Calculated properties

r2SCAN+rVV10 gives the reaction O-H* + O-SiH3* → (O)2SiH2* + H2 (later ligand exchange; following O-H* + SiH3(NiPr2) → O-SiH3* + HNiPr2; the grafted Si is bonded to two O of the surface) on hydroxylated HfO₂(1̄11) of the monoclinic phase, with 2.3 terminal and 2.3 bridging OH groups per nm² (simulation cell of area 1.31 nm²) (remark: the saddle covers only a later part of the step; charges from the smooth valence density) a net Bader charge of the reacting Hf at the TS of 2.65 e, a net Bader charge of the reacting O at the TS of -1.23 e and a net Bader charge of the reacting Si at the TS of 2.93 e.